r2SCAN predicts that Y2ZnTiO6 (R3) (at 300 K) has a lattice thermal conductivity κL in the a direction of 5.3 W/(m·K), a phonon thermal conductivity along b of 5.3 W/(m·K) and a lattice thermal conductivity along the c axis of 4.6 W/(m·K).